[r2SCAN] MgAu3 (P6_3/mmc, No. 194): net magnetization = 0.00 μ_B/atom
[r2SCAN+rVV10] AsSe2 (P2_1, No. 4): V/N = 25.6 A^3/atom
[r2SCAN] MgZn2Se3 (Cc, No. 9): V/N = 23.9 A^3/atom
[HSE06] SnAsN3 (P2_1, No. 4): HSE06 BTE lattice thermal conductivity κL in the best-conducting direction at 300 K = 12.29 W m⁻¹ K⁻¹